Simulation summary

- intermediate minimum on the potential energy surface for the gas-phase oxidative addition RhCl₃ + N₂H₄ → Rh(NH₂)₂Cl₃, spin singlet, original and newly formed bonds coexisting: PW6B95-D3(BJ)//ωB97X-D3(BJ) (remark: not checked against measurements; a ground state's spin is unsure) ΔH(298 K) relative to separated reactants -182.8 kJ mol⁻¹
- CdSe [P6₃mc], hexagonal wurtzite, tensile loading parallel to [21̄1̄0], cell otherwise free to deform: GGA-PBEsol (remark: not checked against measurements) engineering tensile strain at peak stress 20 %